| Formula | Space group | Theory | Result |
|---|---|---|---|
| SrAl4 | I4/mmm | G₀W₀@r2SCAN | excited-electron lifetime at 2 eV from one-shot GW 10.4 fs; mean free path for inelastic scattering of 2 eV electrons at the G0W0 level 8.0 nm; mean free path for inelastic scattering of 5 eV electrons at the G0W0 level 1.6 nm; hot-hole lifetime at 2 eV (G0W0) 11.4 fs; G0W0 hole inelastic mean free path at 2 eV 7.4 nm |
| BaPd2Ge | Pmmn | G₀W₀@r2SCAN | excited-electron lifetime at 2 eV from one-shot GW 4.9 fs; mean free path for inelastic scattering of 2 eV electrons at the G0W0 level 2.5 nm; mean free path for inelastic scattering of 5 eV electrons at the G0W0 level 0.8 nm; hot-hole lifetime at 2 eV (G0W0) 9.8 fs; G0W0 hole inelastic mean free path at 2 eV 1.8 nm |
| Y3HfN4 | Cmmm | G₀W₀@r2SCAN | excited-electron lifetime at 2 eV from one-shot GW 6.8 fs; mean free path for inelastic scattering of 2 eV electrons at the G0W0 level 5.4 nm; mean free path for inelastic scattering of 5 eV electrons at the G0W0 level 1.3 nm |
| Y3AgAl3 | C2/m | G₀W₀@r2SCAN | excited-electron lifetime at 2 eV from one-shot GW 4.0 fs; mean free path for inelastic scattering of 2 eV electrons at the G0W0 level 1.2 nm; mean free path for inelastic scattering of 5 eV electrons at the G0W0 level 0.3 nm; hot-hole lifetime at 2 eV (G0W0) 2.0 fs; G0W0 hole inelastic mean free path at 2 eV 0.8 nm |